Computed values

Compound; Space group; Case; Method; Remark; Defect formation energy [eV]
cubic Cs2NaAlF6; Fm-3m; neutral vacant F site, 40-atom simulation cell, with respect to the elemental phases; PBEsol; -; 6.6
Pt3Au2; P-3m1; neutral Pt vacancy (next to 6 Au and 6 Pt), 35-atom cell, Au-rich; SevenNet-0 (machine-learned potential); -; 0.8
cubic SrCu3O4; Pm-3n; neutral vacant O site, 32-atom simulation cell, with respect to the elemental phases; vdW-DF-cx; doubtful: it includes the strain energy of another functional's geometry; 2.3
orthorhombic PdSi2P3; Imm2; neutral Si self-interstitial, 30-atom simulation cell, with respect to the elemental phases; optB88-vdW; doubtful: it includes the strain energy of another functional's geometry; 3.0
CsAuTe; Pmma; neutral Au-on-Cs antisite, 24-atom cell, from the pure elements; HSE06; -; 2.3
monoclinic Sr2Sb2O2S3; C2/m; neutral Sb self-interstitial, 27-atom simulation cell, with respect to the elemental phases; PBEsol; -; 3.3
monoclinic NaBaScSi2O7; P21/m; neutral vacant O site (site 2 of 5), 24-atom simulation cell, with respect to the elemental phases; HSE06; -; 5.9
tetragonal In7As5Sb2; I-4m2; neutral vacant In site (site 4 of 4), 28-atom simulation cell, with respect to the elemental phases; PET-MAD-S 1.6 (machine-learned potential); -; 3.9
orthorhombic CdVO3; Pnma; neutral vacant O site (4-fold site), 40-atom simulation cell, with respect to the elemental phases; r2SCAN+D3(BJ); doubtful: it includes the strain energy of another functional's geometry; 4.2
monoclinic Mg3Y4Ru2; P2/m; neutral Ru on the Mg site (10-fold site), 36-atom simulation cell, with respect to the elemental phases; r2SCAN; -; 0.3
tetragonal TaPt; P4/nmm; neutral Pt on the Ta site, 32-atom supercell, Pt-rich conditions; TM; doubtful: it includes the strain energy of another functional's geometry; 0.4
rhombohedral Sr3Ca5; R-3m; neutral vacant Sr site (next to 3 Ca and 9 Sr), 32-atom supercell, Ca-rich conditions; r2SCAN+D3(BJ); -; 1.2
orthorhombic Ti2Pd2InSb; Fdd2; neutral Ti on the Pd site, 24-atom simulation cell, with respect to the elemental phases; HSE06; doubtful: it includes the strain energy of another functional's geometry; 2.9
TiRh2Al; I4/mmm; neutral Ti vacancy, 32-atom cell, from the pure elements; r2SCAN; -; 3.0
tetragonal Cu14ZnIn; P4/mmm; neutral vacant Cu site (site 1 of 5), 32-atom simulation cell, with respect to the elemental phases; GAM; doubtful: it includes the strain energy of another functional's geometry; 1.4
monoclinic NiNb2S6; C2/m; neutral Ni self-interstitial, 27-atom simulation cell, with respect to the elemental phases; r2SCAN; doubtful: it includes the strain energy of another functional's geometry; -0.3
monoclinic LaYTl2S4; P2/m; neutral La on the Tl site (site 1 of 2), 32-atom simulation cell, with respect to the elemental phases; PBEsol; doubtful; -1.4
monoclinic In2Al3P2As3; Cm; neutral vacant P site (next to 2 Al and 2 In), 30-atom simulation cell, with respect to the elemental phases; HSE06; doubtful: it includes the strain energy of another functional's geometry; 3.7
orthorhombic barium zincate; Cmcm; neutral Li interstitial defect, 32-atom simulation cell, with respect to the elemental phases; r2SCAN; -; 1.7
monoclinic Pt5Ni3Si8; Pm; neutral vacant Pt site (site 1 of 5), 32-atom simulation cell, with respect to the elemental phases; r2SCAN; -; 2.0
monoclinic La2Ru2Zn; C2/m; neutral Zn self-interstitial, 30-atom simulation cell, with respect to the elemental phases; PET-MAD-S 1.6 (machine-learned potential); -; 0.9
monoclinic TiMnO4; P21/c; neutral vacant Mn site, 36-atom simulation cell, with respect to the elemental phases; r2SCAN; -; 11.5
monoclinic MgCdSSe; Cm; neutral vacant Se site (next to 3 Cd and 1 Mg), 36-atom simulation cell, with respect to the elemental phases; LAK; doubtful: it includes the strain energy of another functional's geometry; 2.7
In6P2As3Sb; P3m1; neutral Sb-on-In antisite (site 3 of 6), 36-atom cell, from the pure elements; r2SCAN+SOC; doubtful: it includes the strain energy of another functional's geometry; 0.4
La3RhAg2In3; P31m; neutral In-on-Ag antisite, 27-atom cell, from the pure elements; optB88-vdW; doubtful: it includes the strain energy of another functional's geometry; -0.2
orthorhombic Mg3Au2Zn2; Cmmm; neutral vacant Au site, 28-atom simulation cell, with respect to the elemental phases; AM05; doubtful: it includes the strain energy of another functional's geometry; 1.7
rhombohedral Ba2PbB6O12; R-3; neutral vacant O site (next to 2 B), 42-atom simulation cell, with respect to the elemental phases; SevenNet-l3i5 (machine-learned potential); -; 5.4
TaNb2VN4; P-6m2; neutral Nb-on-V antisite, 32-atom cell, from the pure elements; SevenNet-0 (machine-learned potential); -; -0.5
rhombohedral Cs4SSe; R-3m; neutral Se on the S site, 24-atom simulation cell, with respect to the elemental phases; SevenNet-l3i5 (machine-learned potential); -; -0.2
monoclinic Ga8Te3Se5; Cm; neutral Cu interstitial defect, 32-atom simulation cell, with respect to the elemental phases; r2SCAN+D3(BJ)+SOC; doubtful: it includes the strain energy of another functional's geometry; 1.9
tetragonal CrCo5As; P4/mmm; neutral vacant Cr site, 28-atom simulation cell, with respect to the elemental phases; PET-OMat-S (machine-learned potential); -; 2.9
ZrPd2Sb; P63/mmc; neutral Pd vacancy, 32-atom cell, from the pure elements; PET-OMat-S (machine-learned potential); -; 1.2